formula	case	functional	bond length H-N (at the defect) [Å]	distance H···O (to the nearest acceptor that the defect's H faces) [Å]
rock-salt magnesia	H interstitial adjacent to N on the O site, charge +1, Cs but nearly C3v symmetry	HSE06 at r2SCAN's lattice	1.023	2.154